First-principles data

Bi<sub>2</sub>PtTeSe<sub>4</sub> (#156) by r²SCAN+D4 → E<sub>form</sub> -0.4 eV/atom
TaPdPt<sub>2</sub> (#11) by DFT-r2SCAN → calculated electronic band gap 0.0 eV
rhombohedral YOCl by vdW-DF3-opt2 → ρ 4.08 g cm⁻³, ΔE vs. competing phases -110 meV atom⁻¹
Tl<sub>2</sub>ZnF<sub>4</sub> (#139) by DFT-HSE06 → calculated electronic band gap 4.8 eV
ScInS<sub>2</sub> (#166) by DFT-r2SCAN → average electron effective mass 0.89 m_e
PbBiTe (#156), compare: mixture by PBEsol against the same mixture → PBEsol decomposition energy ΔE<sub>decomp</sub> (compound minus competing-phase mixture) 252 meV atom⁻¹
L21 Pd<sub>2</sub>HfSn by r²SCAN, for the best-conducting or the mean polarisation → E<sub>pl</sub> of the lowest plasmon mode (best-conducting or average polarization) 13.28 eV
GaZn$_{4}$PS$_{4}$ (I-4, No. 82) by DFT-HSE06 → calculated electronic band gap 2.8 eV